Computed values

With LAK, we obtain for monoclinic Sr2HfTiO6 [C2/m] (remark: doubtful) a harmonic mean of the directional hole effective masses of 1.874 mₑ.

With r2SCAN meta-GGA, we obtain for monoclinic silver orthovanadate [C2/c] (+3% biaxial strain in (001), no Poisson relaxation) a harmonic mean of the directional hole effective masses of 1.290 mₑ, a strain energy per atom of 8.389 meV atom⁻¹ and a mean in-plane stress (negative in compression) of 2.924 GPa.